{"compound": "Sc2S3", "space_group": "Fddd, #70", "system": "Br_S center (site 2 of 2), 1/24 substitution", "method": "DFT-PBEsol", "substitution energy [eV]": 0.08}
{"compound": "monoclinic Cu2SiS3", "method": "DFT (r2SCAN)", "lattice constant a [Å]": 6.307, "lattice constant b [Å]": 11.10, "lattice constant c [Å]": 6.289, "β of the conventional cell [°]": 108.3, "measured": "a = 5.29, c = 10.156 Å (low-temperature form, 298 K, on the paper's own axes)"}
{"compound": "Al5CuY3", "space_group": "P-62m, #189", "method": "DFT-PBEsol", "elastic constant C33 [GPa]": 134.5, "elastic constant C44 [GPa]": 86.24, "Poisson's ratio (Hill average)": 0.222, "longitudinal speed of sound in a polycrystal [km/s]": 6.074, "transverse speed of sound in a polycrystal [km/s]": 3.631, "elastic Debye temperature [K]": 442.1}
{"compound": "CuAgCl8", "space_group": "C2", "method": "r²SCAN+D3(BJ)", "reflectance at 589 nm [%]": 13.63, "refractive index at 589 nm": 1.670, "extinction coefficient at 589 nm": 0.778, "refractive index at 193 nm": 2.009, "extinction coefficient at 193 nm": 0.086}
{"compound": "Sc2Y2O", "space_group": "P4/mmm, #123", "system": "Sc_Y (q = 0) center, 30-atom cell, chemical potentials of the pure elements", "method": "DFT (r2SCAN)", "formation energy [eV]": 0.30}
{"compound": "ZnRh9Ti2", "space_group": "P4/mmm, #123", "system": "Rh_Ti (q = 0) center, 48-atom supercell", "method": "hybrid DFT (HSE06)", "density of states within about 0.4 eV of the Fermi level [states/eV per atom]": 0.589}
{"compound": "(11-20) double perovskite CoFeLa2O6 surface", "space_group": "R-3, #148", "system": "8.2 Å slab", "method": "DFT-PBEsol", "work function [eV]": 4.68}
{"compound": "SnHfGe2O8", "space_group": "C2/m, #12", "method": "DFT (r2SCAN)", "calculated widest gap near the Fermi level [eV]": 2.597, "calculated gap between filled and empty levels [eV]": 2.597}
{"compound": "PbCs2Cl2Br2", "space_group": "I4/mmm, #139", "method": "MS-PBEl", "mean electron effective mass [m_e]": 0.34}
{"compound": "PbMgKCs", "space_group": "Ama2, #40", "method": "HISS", "calculated widest gap near the Fermi level [eV]": 0.330, "calculated gap between filled and empty levels [eV]": 0.330}
{"compound": "MgFe2", "space_group": "P63/mmc", "system": "(10-10) surface, 4.1 Å film", "method": "HSE12", "density of states within about 0.2 eV of the Fermi level [states/eV per atom]": 0.205, "spin polarisation near the Fermi level [%]": 7.84, "largest spin moment on one atom [μB]": 3.222}
{"compound": "Sr2Rh5Ge4", "space_group": "Fmmm", "system": "neutral Rh vacancy (site 3 of 3), 33-atom cell", "method": "DFT (r2SCAN)", "density of states within about 0.4 eV of the Fermi level [states/eV per atom]": 0.384}
{"compound": "La4CaTe5", "space_group": "I4/m, #87", "system": "Te_i (q = 0) center, 30-atom cell, chemical potentials of the pure elements", "method": "PET-OMat-S (machine-learned potential)", "formation energy [eV]": 1.69}
{"compound": "GaAlZn2Au4La2", "space_group": "C222, #21", "method": "SOGGA", "density of states within about 0.4 eV of the Fermi level [states/eV per atom]": 0.599}
{"compound": "Pb6S2SeTe3", "space_group": "C2/m, #12", "system": "Va_Pb (q = 0) center (site 2 of 2), 36-atom cell, chemical potentials of the pure elements", "method": "BEEF-vdW", "remark": "doubtful: it includes the strain energy of another functional's geometry", "formation energy [eV]": 1.97}
{"compound": "Ga2SrO4", "space_group": "Fd-3m, #227", "method": "DFT (r2SCAN)", "hole mass (harmonic mean over directions) [m_e]": 2.698, "shear modulus (Hill average) [GPa]": 26.29, "Young's modulus (Hill average) [GPa]": 74.61, "elastic constant C11 [GPa]": 161.5, "elastic constant C12 [GPa]": 149.4, "elastic constant C44 [GPa]": 61.57}
{"compound": "AlFeF6", "space_group": "R-3, #148", "system": "Fe_Al (q = 0) center, 32-atom supercell", "method": "vdW-DF-C09", "net spin moment of the cell [μB]": 25, "largest spin moment on one atom [μB]": 4.191}
{"compound": "SnZr3", "space_group": "Pm-3m, #221", "method": "hybrid DFT (HSE06)", "density of states within about 0.4 eV of the Fermi level [states/eV per atom]": 0.874}
{"compound": "PbCd5S3Se3", "space_group": "Cm", "system": "neutral Se vacancy (site 3 of 3), 36-atom cell, from the pure elements", "method": "MACE-MPA-0 (machine-learned potential)", "formation energy [eV]": 2.18}
{"compound": "(10-10) AgCo2 surface", "space_group": "P-3m1, #164", "system": "4.5 Å slab", "method": "SevenNet-0 (machine-learned potential)", "surface energy [J/m2]": 1.18}
{"compound": "Sn3Y10As3", "space_group": "P-62m, #189", "system": "H_i (q = 0) center, 32-atom supercell", "method": "DFT-PBEsol", "density of states within about 0.4 eV of the Fermi level [states/eV per atom]": 0.701}
{"compound": "CV2", "space_group": "P-3m1, #164", "method": "DFT (r2SCAN)", "density of states within about 0.4 eV of the Fermi level [states/eV per atom]": 0.516}
{"compound": "In3Ga4PAs6", "space_group": "R3m", "system": "neutral Ga-on-In antisite (site 1 of 3), 42-atom cell", "method": "DFT (r2SCAN)", "mean outward shift of the defect site's first shell of neighbours [Å]": -0.141, "largest shift of a host atom [Å]": 0.156}
{"compound": "La2Al2Ge", "space_group": "Cmcm", "system": "neutral Al vacancy (next to 1 Al and 2 Ge), 30-atom cell, from the pure elements", "method": "DFT (r2SCAN)", "formation energy [eV]": 1.58}